First-principles data

## orthorhombic Al2 Si1 Te1 (No. 33)
r2SCAN+rVV10 results
total magnetic moment per atom: 0.00 μB/atom

## LaGaTe2 (Pmc21)
DFT-HSE06 results
total magnetic moment per atom: 0.00 μB/atom

## tetragonal Ca1 In1 (No. 139)
r2SCAN+rVV10 results
total magnetic moment per atom: 0.00 μB/atom

## monoclinic Ca2 O8 V3 (No. 12)
r2SCAN+U results
remark: the magnetic order is undecided
total magnetic moment per atom: 0.23 μB/atom

## rhombohedral H2 I2 Th1 (No. 166)
r2SCAN+D4 results
total magnetic moment per atom: 0.00 μB/atom

## rhombohedral P2 Sn2 Sr1 (No. 166)
DFT-HSE06 results
total magnetic moment per atom: 0.00 μB/atom

## monoclinic In1 Sb1 Se4 (No. 10)
vdW-DF3-opt2 results
total magnetic moment per atom: 0.00 μB/atom

## orthorhombic N1 Na5 O4 W1 (No. 36)
r2SCAN+rVV10 results
total magnetic moment per atom: 0.00 μB/atom

## K3SbO4 (P2/c)
r2SCANh results
total magnetic moment per atom: 0.00 μB/atom

## BaPH (R3m)
HSE06+D3 results
total magnetic moment per atom: 0.00 μB/atom

## triclinic Ag1 Ga1 S5 Zn3 (No. 1)
DFT-HSE06 results
total magnetic moment per atom: 0.00 μB/atom

## hexagonal Cs1 Er1 O2 (No. 194)
DFT-r2SCAN results
remark: 4f moments left out
total magnetic moment per atom: 0.00 μB/atom

## rhombohedral Ac6 Ir1 O12 (No. 148)
DFT-r2SCAN results
remark: the magnetic order is undecided
total magnetic moment per atom: 0.16 μB/atom

## orthorhombic digallium trisulfide (No. 44)
DFT-HSE06 results
total magnetic moment per atom: 0.00 μB/atom

## orthorhombic ordered Cu3Sn0.5Ge0.5 (No. 25)
DFT-r2SCAN results
total magnetic moment per atom: 0.00 μB/atom

## tetragonal Ca1 Ge1 Mg3 N4 (No. 88)
DFT-HSE06 results
total magnetic moment per atom: 0.00 μB/atom

## hexagonal C1 Si3 Zr5 (No. 193)
DFT-r2SCAN results
total magnetic moment per atom: 0.00 μB/atom

## Mg3N2 (Pn-3m)
DFT-r2SCAN results
total magnetic moment per atom: 0.00 μB/atom

## monoclinic Mo3 Ti5 (No. 12)
r2SCAN+rVV10 results
remark: the magnetic order is undecided
total magnetic moment per atom: 0.00 μB/atom

## tetragonal Ag3 Hg2 In3 Te8 (No. 81)
DFT-r2SCAN results
total magnetic moment per atom: 0.00 μB/atom

## tetragonal Ge2 Mn3 Ni7 (No. 139)
DFT-r2SCAN results
total magnetic moment per atom: 1.23 μB/atom

## cubic PbMn7O12
DFT-r2SCAN results
total magnetic moment per atom: 1.35 μB/atom

## orthorhombic Ca2 Hf1 O4 (No. 55)
r2SCAN0 results
total magnetic moment per atom: 0.00 μB/atom

## rhombohedral As3 Sn4 (No. 166)
DFT-r2SCAN results
total magnetic moment per atom: 0.00 μB/atom

## tetragonal perovskite strontium hafnium oxide
DFT-r2SCAN results
total magnetic moment per atom: 0.00 μB/atom

## orthorhombic Mg2 O4 Pt1 (No. 74)
r2SCAN+rVV10 results
total magnetic moment per atom: 0.00 μB/atom

## L12 ScAl3 (Pm-3m)
DFT-r2SCAN results
total magnetic moment per atom: 0.00 μB/atom

## cubic manganese gallium nitride (No. 221)
DFT-r2SCAN results
total magnetic moment per atom: 0.69 μB/atom

## tetragonal Mg1 Nd2 Ni2 (No. 127)
DFT-r2SCAN results
remark: 4f moments left out
total magnetic moment per atom: 0.00 μB/atom

## tetragonal ordered CuIn0.5Al0.5Te2 (No. 121)
r2SCAN+rVV10 results
total magnetic moment per atom: 0.00 μB/atom

## monoclinic Ca2 Mn3 O8 (No. 12)
DFT-r2SCAN results
total magnetic moment per atom: 0.00 μB/atom

## cubic Cl6 Cs2 Li1 Tb1 (No. 225)
DFT-r2SCAN results
remark: 4f moments left out
total magnetic moment per atom: 0.00 μB/atom